Calculated properties

| compound | space group | system | method | remark | A_iso(¹¹⁵In) [MHz] | ¹¹⁵In anisotropic HF coupling A_aniso (A∥ = A_iso + 2A_aniso) [MHz] |
|---|---|---|---|---|---|---|
| bixbyite In₂O₃ | No. 206 | Tc_In center, charge +1, spin 3/2, on the In site with 6 O at a mean 2.18 Å, about S6 symmetry, nucleus: In with 6 O at 2.12 to 2.22 Å, 3.84 Å from the atom with the most spin, mean of 6 alike | PBEsol on HSE06 geometries | the isotropic part lacks core polarization | 14.6 | 0.77 |
| cubic InP | No. 216 | O_P–S_P center, charge +1, spin 1/2, about Cs symmetry, nucleus: In with 1 O at 2.31 Å, 2 P at 2.58 Å and 1 S at 2.72 Å, with the most spin | DD-PBE0 on HSE06 geometries | this charge is never the stable one; the isotropic part lacks core polarization | 1988 | 26.7 |